Calculated properties

r²SCAN run on a-GaZnO (Ga:Zn = 1:1), O atom (bonded to 2 Ga and 1 Zn; to 1 Ga and 2 Zn without the defect; 1.90 Å from the defect) at an O vacancy holding two H (charge 0; as two H on metals; the missing O was bonded to 2 Ga and 1 Zn; nearest metals Ga at 1.8 Å, Zn at 1.9 Å, Ga at 2.2 Å, Zn at 3.2 Å and Ga at 3.2 Å) (remark: such values missed their lab check; a learned potential made the glass) finished: quadrupole coupling C_Q of ¹⁷O = 3.38 MHz, field-gradient asymmetry η = 0.84
HSE06 on r²SCAN+rVV10 geometries run on substitutional La on the Hf site paired with one oxygen vacancy at the head-to-tail 90° (011) domain wall in Pca2₁ HfO2, a twin that exchanges b and c, by the operation (a,c,b), charge +1, defect at (0, 0, 0) and (0.25, -0.25, -0.25) of the non-polar parent's cell, 3-fold O site, one defect per 74 Å² of wall, wall moving with oxygen staying in its cation tetrahedron (remark: not checked against measurements; the periodic cell distorts the wall's potential step; the wall slides freely from some places; only estimated from the clean wall's barrier; uncorrected for its images' field, which can attract the wall) finished: highest overall climb for the wall to pass the defect (easier direction) = 0.695 eV, highest overall climb for the wall to pass the defect (harder direction) = 0.696 eV
DD-PBE0 on HSE06 geometries run on wurtzite GaN in P63mc, antimony dopant on a nitrogen site (Sb_N), charge +1, spin 1/2, about C1 symmetry, nucleus: Ga with 3 N at 1.89 to 1.91 Å and 1 Sb at 2.48 Å, 2.48 Å from the atom with the most spin finished: quadrupole coupling eQVzz/h of ⁶⁹Ga = 52.7 MHz, net spin on the atom (in its Voronoi cell) = 0.109 electrons
r²SCAN run on amorphous InGaZnO4, O atom (bonded to 2 In and 1 Ga; 3.17 Å from the defect) at an O vacancy (charge 0; the missing O was bonded to 2 Ga and 1 Zn; nearest metals Ga at 1.6 Å, Zn at 1.6 Å, Ga at 1.7 Å, Zn at 3.1 Å and In at 3.3 Å) (remark: not checked against measurements; a learned potential made the glass; with the core hole its sign may differ) finished: initial-state O 1s binding-energy shift (relative to its element's mean in the defect-free film) = 0.34 eV, initial-state O 1s binding-energy shift (relative to the same atom without the defect) = -0.23 eV
rev-vdW-DF2 run on reaction Ru(CH3C(O)CC(CH3)O)(acac)* → Ru(acac)* + CH3C(O)CC(CH3)O* on Ru/Si-terminated CsCl-type RuSi(110), acac: acetylacetonate (remark: the saddle has no imaginary mode on a rigid slab) finished: Ru-O distance in the transition state (breaking bond) = 2.38 Å, net Bader charge on the adsorbate in the transition state = -1.85 e, zero-point correction to the forward barrier = -0.02 eV
ωB97X-D3(BJ) run on gaseous GeFCl3⁺, doublet, cation of: trichlorofluorogermane finished: zero-point energy = 0.181 eV, lowest harmonic wavenumber = 109 cm-1, highest harmonic wavenumber = 816 cm-1
B3LYP-D4/C-PCM run on first transition state in the aqueous cleavage of the B-O bond of [B(OH)2F-OSiH3]⁻ (a cluster model of borosilicate glass) by water, 3 further explicit waters, in pure water, dissociative path; at this point: B-O breaks finished: B-O distance (bond to the leaving group) = 2.314 Å, magnitude of the imaginary frequency = 138 cm-1
r²SCAN on HSE06 geometries run on Si-I, aluminum–vacancy complex (Al_Si–V_Si), charge -2, spin 1/2, about C2h symmetry, nucleus: Si with 3 Si at 2.35 to 2.41 Å and 1 Al at 2.70 Å, 3.62 Å from the atom with the most spin, mean of 2 alike (remark: rough, as it's sensitive to the k-mesh; the isotropic part lacks core polarization) finished: isotropic ²⁹Si hyperfine coupling a = 20.8 MHz, axial ²⁹Si hyperfine coupling b (A∥ = a + 2b) = 0.58 MHz
harmonic transition-state theory on r²SCAN+rVV10//rev-vdW-DF2 run on the reaction CH3N(CH2)CH3* → CH3N(CH)CH3* + H* on Ir(111) (remark: the same calculation in rev-vdW-DF2 missed its lab check on barriers) finished: log10 of the forward rate constant in s⁻¹ (200 °C) = 10.5, log10 of the forward rate constant in s⁻¹ (300 °C) = 10.9, log10 of the forward rate constant in s⁻¹ (400 °C) = 11.2, log10 of the backward rate constant in s⁻¹ (300 °C, per site at unit coverages) = 6.7
PBEsol + Landauer transport run on the CsCl-type RuAl(110) / 7.9 O atoms per nm² / CsCl-type RuAl(110) junction, listed from the bottom up, close-packed rows parallel (remark: the same calculation in r2SCAN missed its lab check on sharp joins of pure metals; an idealized interface; its magnetic state is unsure) finished: specific resistance = 1.88 fΩ m², mean electron reflection probability = 72.0 %, Landauer conductance per area = 0.3822 ×10¹⁵ S/m²
r²SCAN+rVV10 run on slab model of the orthorhombic Pca21 ZrO2 (111) surface (free-standing, 5 cation layers), spontaneous polarization along c, positive termination takes up 2 OH⁻ and negative termination 2 H⁺, both per 46 Å² (remark: not checked against measurements; includes the effect of the field from its faces' net charge) finished: excess stress per face along the cell's 7.17 Å edge (positive if tensile) = 3.55 N/m, excess stress per face perpendicular to the cell's 7.17 Å edge (positive if tensile) = 3.04 N/m, magnitude of the shear excess stress per face along the cell's 7.17 Å edge = 0.90 N/m
r²SCAN run on one H atom captured in an O vacancy in a-InGaSnO_x (In:Ga:Sn = 4:1:1), total charge 0, r(H–Ga) = 1.64 Å, r(H–In) = 1.90 Å, r(H···O) = 2.70 Å to the nearest O (remark: a learned potential made the glass) finished: Bader charge of H = -0.46 e
optB88-vdW//rev-vdW-DF2 run on the reaction CH2CHC* → CHCHC* + H* on Ru(10-15) (remark: the same calculation in rev-vdW-DF2 missed its lab check) finished: activation barrier from the adsorbed reactant = 0.36 eV
optB88-vdW//rev-vdW-DF2 run on atomic C coadsorbed with a pre-existing CO adlayer (3.6 nm⁻²) on Si-terminated CoSi2(111), surface cell area 1.12 nm² (remark: the same calculation in rev-vdW-DF2 missed its lab check on clean surfaces) finished: formation energy (against CH4(g) and H2(g)) = 3.54 eV
PBEsol ΔSCF on r²SCAN+rVV10 geometries run on OH-terminated α-cristobalite SiO2(101) bearing 4.9 single Si–OH groups per square nanometer, C atom (in C6H15O3Si; bonded to 3 H and C; one of 3 alike) of the adsorbed product of the step O-H* + Si(OEt)4 → O-Si(OEt)3* + EtOH, coverage 0.61 × 10¹⁴ cm⁻² (remark: not checked against measurements; the product may have lower forms) finished: core-level C 1s binding-energy shift (relative to C bonded to 3 H and C in gaseous Si(OEt)4) = -0.14 eV
r²SCAN run on an O vacancy in a stack of amorphous HfO2 between W(110) electrodes with 6.2 more O per nm², 3.6 Å from the electrode's outer plane at interface 2, in the amorphous HfO2, at a site bonded to 4 Hf, 8.8×10¹³ per cm² (remark: one site in one model) finished: number of Bader electrons that the electrode gains from the defect = -0.02, shortest distance across the vacancy, Hf-Hf = 3.26 Å
r²SCAN-D4/SMD//B3LYP-D4 run on Ge–Ge bond-breaking reaction of NH4⁺/HF2⁻ with GeH2(GeH3)-GeH3, a cluster model for germanium, in water, 3 additional explicit water molecules, 1 M preassociated etchant, direct pathway without adduct formation (remark: this method missed its lab check; ωB97M-V's barriers for Ge and SiGe are far above those from measured etch rates) finished: Gibbs energy barrier at 25 °C (largest rise from the reactants or any minimum reached first) = 151.4 kJ/mol, log10 of the Eyring rate per bond in s⁻¹ (25 °C, 1 mol/L of preassociated etchant) = -13.7
r²SCAN+rVV10 run on polar Pca2₁ phase of ZrO2 with 6.25 cat.% Sc and 3.12 cat.% Mo, no applied stress, one SQS realization with cell contents Zr29Sc2MoO64 finished: mean static permittivity (at fixed strain) = 26.3, static permittivity along the long axis a (at fixed strain) = 21.7, static permittivity along b (at fixed strain) = 28.1, static permittivity along the polar axis c (at fixed strain) = 29.2
rev-vdW-DF2 run on reaction Mo(CO)6(g) + 2 SiH2I2(g) → MoSi2(s) + 6 CO(g) + 4 HI(g) (remark: this method missed its lab check, putting depositions too far uphill) finished: electronic reaction energy = 5.94 eV, reaction free energy with each gas at 1 bar (200 °C) = 0.99 eV, reaction free energy with each gas at 1 bar (300 °C) = 0.07 eV, reaction free energy with each gas at 1 bar (400 °C) = -0.85 eV
rev-vdW-DF2 run on the reaction CH3NH* → CH2NH* + H* on Al/Ni-terminated NiAl(110) (remark: this method missed its lab check) finished: activation barrier from the adsorbed reactant = 1.04 eV
optB88-vdW//rev-vdW-DF2 run on SiCl(CH3)2(a) → SiClCH3(a) + CH3(a) on the nickel (111) surface (remark: not checked against measurements) finished: reaction energy (each species adsorbed separately) = 0.08 eV
r²SCAN run on amorphous In-Ga-Zn oxide (In:Ga:Zn = 3:1:1), O atom (bonded to 3 In and 1 Zn; 3.04 Å from the defect) at interstitial H (charge -1; as a hydroxyl; nearest metals In at 2.7 Å, In at 2.8 Å, In at 2.9 Å, In at 3.0 Å and Zn at 3.1 Å) (remark: such values missed their lab check; a learned potential made the glass; metals trap two of the electrons, and in HSE06 such forms are almost never as stable as charge +1; includes a lasting rearrangement of the glass) finished: quadrupole coupling C_Q of ¹⁷O = 2.61 MHz, field-gradient asymmetry η = 0.88
r²SCAN run on beta-Ga2O3, titanium dopant on a gallium site (Ti_Ga), charge-state-specific ground-state geometry (remark: not checked against measurements) finished: relaxation volume (charge 0) = 3.6 Å³
r²SCAN run on amorphous 1:3:2 indium-gallium-zinc oxide, O atom (bonded to 1 In, 1 Ga and 1 Zn; 3.77 Å from the defect) at an O vacancy (charge 0; the missing O was bonded to 2 In, 1 Ga and 1 Zn; nearest metals In at 1.8 Å, In at 1.9 Å, Ga at 2.2 Å, Zn at 2.5 Å and Ga at 3.6 Å) (remark: such values missed their lab check; a learned potential made the glass) finished: quadrupole coupling C_Q of ¹⁷O = 5.33 MHz, field-gradient asymmetry η = 0.33